intermetallic HfPdCuSn2 (space group I-4m2) by GGA-PBEsol -> lowest optical phonon at the zone centre (negative if imaginary) 56.02 cm⁻¹
Na2AgTlBr2Cl4 (space group P1) by r²SCAN+SOC -> volume 26.6 Å³ per atom
ScZrRuCu (space group F-43m) by r²SCAN -> density 7.347 g/cm³, mean distance to the nearest neighbour 2.805 Å, lattice constant a 6.479 Å, mean distance from the Cu site to its 8 nearest neighbours 2.805 Å
scandium indium gallium nitride (ScInGaN3) (space group P3m1), +0.75% uniaxial strain along [0001] by PBE0 -> computed band gap 3.48 eV
Zr3BN (space group R-3) by SevenNet-l3i5 (machine-learned potential) -> bulk modulus 167 GPa
Fr6H2BrCl3 (space group Cm), -1.5% biaxial strain in the (100) plane by r²SCAN (remark: without LO-TO splitting) -> top optical phonon 562 cm⁻¹
LuAgF4 (space group P4/mmm) by WC -> energy of formation -3.04 eV per atom
intermetallic Ta3Nb4 (space group I4/mmm) by r²SCAN -> lattice constant a 3.307 Å, lattice constant c 23.09 Å, density 12.02 g/cm³, mean distance to the nearest neighbour 2.858 Å, shortest distance from Ta to its first shell of neighbours 2.861 Å, longest distance from Ta to its first shell of neighbours 2.868 Å
Al3P2As (space group I-4m2) by WC -> volume 21.3 Å³ per atom
SrB2C2 (space group I4/mcm) by PBEsol0 -> computed smallest direct gap 2.011 eV
intermetallic Zr3Mg2 (space group R-3m), on the lattice of Ti3Mg2 by GGA-PBEsol -> lowest optical phonon at the zone centre (negative if imaginary) 109.7 cm⁻¹
Cu2GeS2Se (space group Imm2), -0.5% biaxial strain in the (001) plane by LDA -> density of states within about 0.2 eV of the Fermi level 0.050 states/eV per atom, energy relative to the unstrained cell 0.274 meV/atom, mean in-plane stress, positive in tension -0.481 GPa
sodium lithium gold iodide (NaLi2AuI4) (space group I-42m) by r²SCAN+SOC -> energy of formation -1.11 eV per atom
barium platinum selenide (BaPtSe) (space group P6_3/mmc) by PET-OMAD-S (machine-learned potential) -> volume 24.9 Å³ per atom
AlB4N5 (space group R3m) by HSE03 -> computed smallest direct gap 5.261 eV
AlB4As5 (space group R3m) by HSE -> computed smallest direct gap 1.625 eV